Computed values

[GGA-PBEsol] intermetallic CaAuZn2, (010)-oriented slab, about 10 Å thick (on the ordered crystal's own axes), with Mg for the outermost Ca (remark: doubtful): mean density of states in a window of roughly ±0.2 eV centred on EF = 0.487 states/eV per atom
[GGA-PBEsol] Sr4Ni2AgAuAl8 in Cm: E_form = -0.41 eV atom⁻¹
[r²SCAN] Fe6CoGe in C2/m: mean density of states in a window of roughly ±0.4 eV centred on EF = 0.496 states/eV per atom, spin polarization around the Fermi energy = -31.42 %, largest atomic spin magnetic moment = 2.947 μ_B
[OFR2] Co8Al3B in P422: net magnetic moment μ = 0.81 μB per atom
[r2SCAN+SOC] HfSe3Te3Zr2 in #8, nanosheet, 1 layer (remark: doubtful: it includes the strain energy of another functional's geometry): E_form = -1.28 eV atom⁻¹
[HSE06] Cs2Cu2SSe(010) surface in #38, 10.7 Å film: computed Eg (direct) = 1.935 eV
[r²SCAN] glaserite-type K3O8V2Y, Cl-on-O substitution (2-fold site), 12.5% Cl: net spin magnetic moment per cell = 1 μ_B, largest atomic spin magnetic moment = 0.926 μ_B
[GGA-PBEsol] V2Sn3Te10 in C2/m: mean density of states in a window of roughly ±0.4 eV centred on EF = 0.666 states/eV per atom, spin polarization around the Fermi energy = 17.17 %, largest atomic spin magnetic moment = 0.938 μ_B
[r2SCAN+D3(BJ)] intermetallic Nb3W5 in #229, neutral interstitial C, 32-atom cell, W-rich: formation enthalpy = 0.56 eV
[PET-OMat-S (machine-learned potential)] intermetallic TaNbCr2Mo8 in #12: E_form = 0.01 eV atom⁻¹
[r2SCAN+D3(BJ)] HfTi2O (hafnium titanium oxide) in #65, (100) facet, 11.4 Å film: vacuum work function = 4.01 eV
[optB88-vdW] CoPdSi4 (cobalt palladium silicide) in #166, (11-20) facet, 7.7 Å film: mean density of states in a window of roughly ±0.2 eV centred on EF = 0.431 states/eV per atom
[HSEsol] Ag2HgS3SiTe(010) surface in #8, 4.0 Å film: computed Eg (direct) = 2.555 eV
[GGA-PBEsol] NbNiAl2 in I-4m2: incompressibility = 152 GPa
[HSE06] La4P3F in Cmmm, S substituting for P (site 2 of 2), 1 in 12 (remark: doubtful: the cells may differ in a second way, such as a distortion that only some of them made, so their differences needn't come from the stated change): substitutional energy = -1.28 eV
[r²SCAN] Zr2TiNi4Si4 (zirconium titanium nickel silicide) in #44: energy relative to the composition-weighted average of Ti3Ni4Si4 and Zr3Ni4Si4 in their Immm forms = -4.149 meV per atom
[HSE06] intermetallic Mg3TiRh4(11-20) surface in #166, 8.7 Å film (remark: doubtful: it includes the strain energy of another functional's geometry): surface formation energy = 1.81 J m⁻²
[HISS] Ca3ZnO in R-3m, In substituting for Zn, 1 in 7: mean density of states in a window of roughly ±0.4 eV centred on EF = 0.363 states/eV per atom
[GGA-PBEsol] intermetallic W4CoCuAl10 in #123: mean density of states in a window of roughly ±0.4 eV centred on EF = 0.352 states/eV per atom, spin polarization around the Fermi energy = -36.78 %, Voigt–Reuss–Hill shear modulus = 105.4 GPa, VRH Young's modulus = 261.0 GPa, elastic stiffness coefficient c11 = 264.7 GPa, elastic stiffness coefficient c12 = 152.6 GPa
[GGA-PBEsol] Al4As4K3O2Rb in #1: energy relative to the composition-weighted average of Rb2Al2As2O and K2Al2As2O in their C2/m forms = 1.873 meV per atom
[HSE06] KPSe5Ti in #2, neutral P-on-Se antisite (site 4 of 4), 32-atom cell: largest displacement magnitude among host-lattice atoms = 0.173 Å
[HSE06] La6RuIr2Rh in R3, neutral Rh interstitial, 30-atom cell, from the pure elements (remark: doubtful: it includes the strain energy of another functional's geometry): formation enthalpy = -1.10 eV
[GGA-PBEsol] Hf4Zr3C7 (hafnium zirconium carbide) in #166, neutral C vacancy (site 4 of 4), 42-atom cell: mean density of states in a window of roughly ±0.4 eV centred on EF = 0.171 states/eV per atom
[GGA-PBEsol] intermetallic FePd2Cu(100) surface in #139, 9.7 Å film: vacuum work function = 4.83 eV
[GGA-PBEsol] intermetallic AuAg(001) surface in #51, 10.0 Å film: mean density of states in a window of roughly ±0.2 eV centred on EF = 0.278 states/eV per atom
[GGA-PBEsol] Pd2AuSe3 (palladium gold selenide) in #164, neutral Au vacancy, 36-atom cell: mean density of states in a window of roughly ±0.4 eV centred on EF = 0.416 states/eV per atom
[MS1] intermetallic Pt7Ag5 in #12, neutral Pt vacancy (next to 6 Ag and 6 Pt), 36-atom cell: mean density of states in a window of roughly ±0.4 eV centred on EF = 0.717 states/eV per atom
[PET-OMAD-S (machine-learned potential)] Ti6TaAlC4 in P-6m2, neutral Ti-on-Ta antisite, 48-atom cell, from the pure elements: formation enthalpy = -0.06 eV
[GGA-PBEsol] intermetallic Zr5Ti4Ir4(110) surface in #87, 14.9 Å film: surface formation energy = 2.22 J m⁻²
[r²SCAN] K3SiTe3 in #12, B-on-Si substitution, 1 in 4: unit-cell parameter a = 9.703 Å, cell length b = 13.61 Å, lattice parameter c = 8.953 Å, ⟨dNN⟩ (dopant site, 4-fold coordination) = 2.238 Å, change in average atomic volume = -1.311 %
[GGA-PBEsol] intermetallic Fe3Ni2(001) surface in #53, 11.3 Å film: surface formation energy = 2.46 J m⁻²
[r²SCAN] Hf3Ta2NbC6 (hafnium tantalum niobium carbide) in #164, Sc-on-Hf substitution (site 2 of 2), 1 in 9: mean density of states in a window of roughly ±0.4 eV centred on EF = 0.259 states/eV per atom